When rhombohedral Al6Ge5(10-11) with a tetragonal TaO2(100) overlayer is calculated with r2SCAN+rVV10, the dipole-induced potential shift at the interface is 0.11 eV.

We ran r2SCAN meta-GGA on LaZrTaIr2 (space group No. 119) and found that its principal component of the electric field gradient at the iridium site is -23.3 ×10²¹ V/m², its (V_xx − V_yy)/V_zz at the Ir site is 0.46, its Ir quadrupolar coupling constant C_Q (absolute value) is 459 MHz and its highest Ir NQR frequency is 238 MHz.

We ran r2SCAN + SOC on AgCr2S4 (space group P2/m) and found that its orbital moment μ_L of Ag for spins parallel to [1 0 −0.39] is 0.011 μ_B.

When an interstitial titanium atom (Ti_{i}) in zinc-blende CdS (space group No. 216) is calculated with r2SCAN with HSE06 band edges (remark: further charges may be stable), the ε(3+/2+) − E_v is 1.20 eV and the E_c − ε(3+/2+) is 0.91 eV.

We ran r2SCAN+rVV10 with HSE06 band edges on P4/nmm BiOF(001) on Pnma Ca2Si(001) (remark: this method missed its lab check) and found that its CBO (BiOF relative to Ca2Si) is -0.53 eV.

When amorphous AlNbO4/1L-WSe2 is calculated with r2SCAN meta-GGA (remark: a learned potential made the glass; this method failed its lab check), the density of the dielectric is 3.511 g/cm3 and the ε_inf (insulator) is 3.348.

We ran r2SCAN meta-GGA on Nb2Mn3Fe (space group C2) and found that its E_hull is 44 meV/atom.

We ran r2SCAN+rVV10 with HSE06 band edges on the B3 AlSb(110)/monoclinic Bi2In4S9(001) heterojunction (remark: this method missed its lab check) and found that its CBO (AlSb relative to Bi2In4S9) is 0.27 eV.